Within GGA-PBEsol, tetragonal Zr₂Ta₂FeCo [P422] (superlattice, 2/2 stacking) is found to have a ΔEf of -0.2 eV atom⁻¹.
tetragonal Pd₂AgGa [P4/mmm] was studied in LDA (remark: doubtful: it includes the strain energy of another functional's geometry), where its ΔEf equals -0.4 eV atom⁻¹.
tetragonal Co₂PtPdCu₂ [P4̄m2] was studied in r²SCAN (remark: doubtful: it includes the strain energy of another functional's geometry), where its ΔEf equals 0.5 eV atom⁻¹.
orthorhombic LaNi₂In [Pmma] was studied in r²SCAN, where its ΔEf equals -0.4 eV atom⁻¹.
tetragonal TaAu₃Zn₂ [P4/mmm] was studied in r²SCAN, where its ΔEf equals -0.2 eV atom⁻¹.
monoclinic In₃GaTe₂S₂ [Pm] was studied in PBEsol+D3 (remark: doubtful: it includes the strain energy of another functional's geometry), where its ΔEf equals -0.4 eV atom⁻¹.
Within SCAN+rVV10, tetragonal NiPtAl₄ [P4/mmm] (superlattice, 1/1 stacking) is found to have a ΔEf of -0.8 eV atom⁻¹.
Within r²SCAN, cubic MgZrNi₄ [F4̄3m] is found to have a ΔEf of -0.4 eV atom⁻¹.
Cu4TiGeSe3S3 [Cm] (2 + 2 superlattice) was studied in GGA-PBEsol, where its ΔEf equals -0.5 eV atom⁻¹.
Hf3Zr3Ge2N [P31m] (1 + 1 superlattice) was studied in GGA-PBEsol, where its ΔEf equals -0.5 eV atom⁻¹.
tetragonal Fe₂Pt₂NiAuCu₂ [P4̄m2] (superlattice, 1/1 stacking) was studied in WC (remark: doubtful: it includes the strain energy of another functional's geometry), where its ΔEf equals -0.1 eV atom⁻¹.
Within SOGGA, orthorhombic La₄Pd₄CuAg [Pmmm] (superlattice, 1/1 stacking) (remark: doubtful: it includes the strain energy of another functional's geometry) is found to have a ΔEf of -0.5 eV atom⁻¹.
Within PET-MAD-S 1.6 (machine-learned potential), A15 Nb₃Pt [Pm3̄n] is found to have a ΔEf of -0.4 eV atom⁻¹.
tetragonal Ba₂ZrNbO₆ [P4/mmm] (superlattice, 1/1 stacking) was studied in MACE-MPA-0 (machine-learned potential), where its ΔEf equals -3.1 eV atom⁻¹.
hexagonal Zr₆SnPb [P6̄m2] (superlattice, 1/1 stacking) was studied in PET-OMat-S (machine-learned potential), where its ΔEf equals -0.3 eV atom⁻¹.
tetragonal SrCaNb₂O₆ [P4/mmm] (superlattice, 1/1 stacking) was studied in HSE06 (remark: doubtful: it includes the strain energy of another functional's geometry), where its ΔEf equals -2.8 eV atom⁻¹.
Within MACE-MPA-0 (machine-learned potential), tetragonal CrRu₂Zn₂ [I4/mmm] is found to have a ΔEf of 0.0 eV atom⁻¹.
monoclinic FeCoNiPt [Pm] (superlattice, 2/2 stacking) was studied in PET-OMat-S (machine-learned potential), where its ΔEf equals -0.1 eV atom⁻¹.
Within r²SCAN, orthorhombic InGaPSb [P222₁] is found to have a ΔEf of -0.3 eV atom⁻¹.
Within r²SCAN, monoclinic Sb₂As₅P₅ [Pc] (superlattice, 2/2 stacking) (remark: doubtful: it includes the strain energy of another functional's geometry) is found to have a ΔEf of 0.1 eV atom⁻¹.
Within mBEEF, antiperovskite Sc3InC [Pm-3m] (remark: doubtful: it includes the strain energy of another functional's geometry) is found to have a ΔEf of -0.8 eV atom⁻¹.
orthorhombic LaCoNi [Imma] was studied in r²SCAN (remark: doubtful: it includes the strain energy of another functional's geometry), where its ΔEf equals -0.1 eV atom⁻¹.
Within optPBE-vdW, CrHfTaC3 [Imm2] (remark: doubtful: it includes the strain energy of another functional's geometry) is found to have a ΔEf of -0.5 eV atom⁻¹.
Within LAK, antiperovskite Ba₃SnO (remark: doubtful: it includes the strain energy of another functional's geometry) is found to have a ΔEf of -1.6 eV atom⁻¹.
Within TM, orthorhombic HfNbSi [Ima2] (remark: doubtful: it includes the strain energy of another functional's geometry) is found to have a ΔEf of -0.8 eV atom⁻¹.
Within r2SCAN+rVV10, HfZrNi2Cu2Al2 [P-3m1] (2 + 2 superlattice) is found to have a ΔEf of -0.5 eV atom⁻¹.
Within r2SCAN-L, V3Cr3Sn2 [R32] (1 + 1 superlattice) (remark: doubtful: it includes the strain energy of another functional's geometry) is found to have a ΔEf of 0.1 eV atom⁻¹.
HfCu [P4/nmm] was studied in PBEsol+SOC (remark: doubtful: it includes the strain energy of another functional's geometry), where its ΔEf equals -0.2 eV atom⁻¹.
Within LDA, tetragonal HfGeO₄ (hafnium germanate) [I4₁/amd] (remark: doubtful: it includes the strain energy of another functional's geometry) is found to have a ΔEf of -3.0 eV atom⁻¹.
Within r²SCAN, tetragonal Sr₂AlInBi₄ [P4/mmm] (superlattice, 1/1 stacking) is found to have a ΔEf of -0.4 eV atom⁻¹.
Within RPA@r2SCAN, cubic Sr₂FeRuO₆ [Fm3̄m] is found to have a ΔEf of -2.1 eV atom⁻¹.
cubic WRu₂In [Fm3̄m] was studied in PET-OMat-S (machine-learned potential), where its ΔEf equals 0.2 eV atom⁻¹.